| Compound | Space group | Case | Theory | Cell volume per atom [Å3/atom] |
|---|---|---|---|---|
| CdY2Cu2 | P4/mbm | - | PBEsol | 20.3 |
| triclinic Co₃MoSiGe₃ | P1 | under 2.5 GPa pressure | PBEsol | 12.6 |